[DD-RSH-CAM] ordered Mg0.5Hg0.5O [R-3m, no. 166], H_i (remark: further charges may be stable): (+1/0) charge transition level above the VBM = 3.47 eV, (+1/0) charge transition level below the CBM = 0.83 eV
[hybrid DFT (HSE06)] ordered Sc0.25Ga0.75N [Cm, no. 8], vanadium on the scandium site (remark: further charges may be stable): (+2/+1) charge transition level above the VBM = 1.45 eV, (+2/+1) charge transition level below the CBM = 1.93 eV, (+1/0) charge transition level above the VBM = 2.36 eV, (+1/0) charge transition level below the CBM = 1.02 eV
[r2SCAN with HSE06 band edges] schafarzikite-type zinc antimonite, V_O, Wyckoff position 8h (0.14, 0.4, 0) (remark: further charges may be stable): (+2/0) charge transition level above the VBM = 2.15 eV, (+2/0) charge transition level below the CBM = 1.48 eV
[hybrid DFT (HSE06)] scandium carbodiimide [R-3c, no. 167], S_N: (+1/-1) charge transition level above the VBM = 3.34 eV, (+1/-1) charge transition level below the CBM = 1.33 eV, (-1/-2) charge transition level above the VBM = 4.48 eV, (-1/-2) charge transition level below the CBM = 0.19 eV
[DFT (r2SCAN)] wurtzite AlN [P63mc], S on N's site next to interstitial N (remark: the host may rearrange around S_N–N_i(+2)): (+2/+1) charge transition level above the VBM = 0.63 eV
[hybrid DFT (HSE06)] thoreaulite (SnTa2O6), Ni_Ta (remark: further charges may be stable): (-2/-3) charge transition level above the VBM = 0.53 eV, (-2/-3) charge transition level below the CBM = 2.51 eV
[DFT (r2SCAN)] silicon, C_Si-H_i: (+1/0) charge transition level above the VBM = -0.01 eV, (0/-1) charge transition level above the VBM = 0.82 eV
[DD-RSH-CAM] 6H-rubidium magnesium fluoride, H_i: (+1/-1) charge transition level above the VBM = 9.87 eV, (+1/-1) charge transition level below the CBM = 3.73 eV